Computed values

Compound  Symmetry  Theory  net magnetization [μB per atom]
PdRh3Ba2  #166  GGA-PBEsol  0.00
pyrite-type rhodium ditelluride  -  r²SCAN+rVV10  0.00
Pt4CoCeSi  #123  r²SCAN  0.00
Ca2RhH7  Imm2  r²SCAN  0.00
In3TlCu  #129  r²SCAN  0.00
Sn3Mg5Sr  #38  r²SCAN  0.00
ZnSn4O8B2  #81  r²SCAN  0.00
BiSiO2N  #99  r²SCAN  0.00
BeLiGe  #187  GGA-PBE  0.00
O3-type sodium cobalt oxide  -  r²SCAN  0.00
RbKCl2  Fm-3m  r²SCAN+rVV10  0.00
Al2ZnSiP4  #7  r²SCAN+rVV10  0.00
Be3Li4Si2  #187  r²SCAN  0.00
Zn3SeS2  #31  HSE  0.00
CaAl2O4  C2  r²SCAN  0.00
Y2CCl3  #12  r²SCAN+D4  0.00